Ba4NpZr3O12 (Im-3m)
functional: HSE06
calculated energy gap: 3.2 eV

Mn3Tl4Cl10 (I4/mmm, no. 139)
functional: HSE06
calculated energy gap: 4.7 eV

Cu2NdNaF8 (I422, no. 97)
functional: HSE06
remark: 4f levels left out
calculated energy gap: 5.6 eV

Mn5MgO7F (R3m, no. 160)
functional: HSE06
calculated energy gap: 2.4 eV

NaCdSe (P-1)
functional: HSE06
calculated energy gap: 1.7 eV

NpPbLiO5 (C2/c, no. 15)
functional: r2SCAN
calculated energy gap: 1.3 eV

Bi3CeS6 (P2_1/m, no. 11)
functional: HSE06
calculated energy gap: 2.0 eV

NH4Cl (P6_3mc, no. 186)
functional: HSE06
calculated energy gap: 6.4 eV

RbPrC2O6 (C2/c, no. 15)
functional: HSE06
remark: 4f levels left out
calculated energy gap: 6.0 eV

Ir2ZnBa4O10 (Cmc2_1, no. 36)
functional: HSE06
calculated energy gap: 1.1 eV

AuCuPd2Mg4 (R-3m, no. 166)
functional: r2SCAN
calculated energy gap: 0.0 eV

BeNaKCl4 (P2_1/m, no. 11)
functional: HSE06
calculated energy gap: 6.9 eV